Computed values

| Compound | Symmetry | Case | Theory | Remark | Result |
|---|---|---|---|---|---|
| α-quartz SiO2 | P3221 | Be on Si's site, charge -1, spin 1/2, about C1 symmetry, nucleus: Si with 4 O at 1.61 to 1.62 Å, 1.61 Å from the atom with the most spin | hybrid DFT (HSE06) | the isotropic part lacks core polarization | isotropic ²⁹Si hyperfine coupling a 20.8 MHz; axial ²⁹Si hyperfine coupling b (A∥ = a + 2b) 0.93 MHz |
| amorphous InGaZnO4 surface with OH at an areal density of 6.9 nm⁻² | - | Hf atom (bonded to 4 Cl, and to 2 O of the surface) of intact adsorbed HfCl4, areal coverage of 0.86 per square nanometer | PBEsol ΔSCF on r2SCAN+rVV10 geometries | not checked against measurements; one small patch, and a learned potential made the glass; the surface is metastable, as it has a lower form; a bond of the surface opens; less sure for a transition metal in a compound | core-level Hf 4f7/2 binding-energy shift (relative to Hf bonded to 4 Cl in gaseous HfCl4) -3.04 eV |